Cu3Au-type Ni3Sn, geometry optimized at the r²SCAN level; HSE; ρ₀ × λ, isotropic constant electron mean free path 28.4 ×10⁻¹⁶ Ω m²
bismuth interstitial in amorphous Si3N4, total cell charge 0, mean over cells of the lowest-energy site; r2SCAN+rVV10 on r2SCAN geometries (remark: not checked against measurements; a learned potential made the glass; the guest binds to a flaw of the glass in some cells; charge or spin leaves the guest in some cells); formation energy with μ_Bi = E(bulk Bi) 3.60 eV; solution energy with a gas-phase Bi atom as reference 1.05 eV
Si-Si bond-breaking attack of OH⁻(aq) on the SiH2(OH)-SiF3 cluster model of silicon, 3 added explicit waters, c(etchant) = 1 mol/L, along the associative path; r2SCAN-D4/SMD//B3LYP-D4 (remark: this method missed its lab check); free energy of the product complex with respect to the isolated reactants at 25 °C -113.8 kJ/mol
MgO (Fm-3m), Er on Mg's site; r2SCAN with HSE06 band edges (remark: a further charge may be stable; this method missed its lab check); highest stable charge state 1 e; lowest thermodynamically stable charge state 0.00 e
fluorinated wurtzite ZnO(10-10) with 11.9 F/nm², ligand transfer F* + Al(C2H5)3 → C2H5* + AlF(C2H5)2, which hands C2H5 to a top Zn atom (originally bonded to 4 F and 1 O), lateral cell area of 1.34 nm²; r2SCAN+rVV10 (remark: the surface is metastable, as it has a lower form); atomic charge of the reacting F atom at the transition state from Bader analysis -0.88 e; atomic charge of the reacting Al atom at the transition state from Bader analysis 2.38 e; atomic charge of the reacting C atom at the transition state from Bader analysis -0.35 e
titanium indium carbide (Ti2InC) (P6_3/mmc), geometry optimized at the r²SCAN level; r2SCAN + SOC + Boltzmann transport with a constant relaxation time (remark: the same calculation in r2SCAN missed its lab check on Hall coefficients for a constant mean free path; the mean Hall coefficient's sign depends on the scattering that is assumed; so anisotropic that a polycrystal's value can lie far from the mean); ordinary Hall coefficient for B ∥ a and ωcτ ≪ 1 at 295 K (RH < 0 for electrons) -8.09 ×10⁻¹⁰ m³/C; ordinary Hall resistivity per unit field ρH/B at 295 K for weak B along c (negative for electron-like conduction) 1.17 ×10⁻¹⁰ m³/C; direction-averaged initial slope dρ_H/dB of the ordinary Hall resistivity at 295 K (negative if electron-like) -5.00 ×10⁻¹⁰ m³/C
4H-polytype SiC(000-1) otherwise covered by H, reaction SiH4(g) → SiH3* + H* (dissociative adsorption) at two neighbouring top atoms (bare C and bare C), 0.98 nm² slab cell; transition-state theory on r2SCAN+rVV10 (remark: this method missed its lab check on barriers; a spin crossing wasn't calculated; its electronic state is in doubt); log10 of the rate in s⁻¹ per unoccupied site for gas-phase reactant at 1 Torr crossing the barrier at 1100 °C 3.3; log10 of the rate in s⁻¹ per unoccupied site for gas-phase reactant at 1 Torr crossing the barrier at 1350 °C 3.5; log10 of the rate in s⁻¹ per unoccupied site for gas-phase reactant at 1 Torr crossing the barrier at 1600 °C 3.6
amorphous In-Ga-Zn oxide (In:Ga:Zn = 4:1:1), O atom (neighbours In at 2.06 Å (which has 5 O), In at 2.07 Å (6 O), In at 2.12 Å (5 O), Zn at 2.48 Å (5 O)), defect-free, quenched sample 4, 1 eV broadening, energy scale calibrated to ZnO's measured peak; LAK with a full core hole on r2SCAN geometries (remark: such values missed their lab check; a learned potential made the glass); onset energy of the oxygen K-edge NEXAFS spectrum at the 0.25 Mb level 531.33 eV; O K-edge absorption centroid position in the 528–548 eV window 538.24 eV; position of the 1st of 3 absorption peaks at the O K edge 532.9 eV; E_peak (O K-edge XAS, 2nd of 3 peaks) 537.9 eV; hν at O K-edge XAS peak 3 of 3 540.2 eV